{"formula": "C2H2 adsorption complex on clean Mo(110)", "case": "coverage 0.89 per nm², intact", "xc": "vdW-DF2", "shortest bond from adsorbate C to surface Mo [Å]": 2.21}